First-principles data

Crystal  System  Functional  Remark  ω_harm (intensity-weighted mean) [cm⁻¹]
α-cristobalite SiO2(101) with 4.9 single silanols per nm²  band of the bend of OH bonded to Si (3 modes per cell) at the reacting site after the step O-H* + Mo(NMe2)4 → O-Mo(NMe2)3* + HNMe2, 1.6 nm² cell  rev-vdW-DF2  such values missed their lab check in r2SCAN+rVV10; the product may have lower forms  1005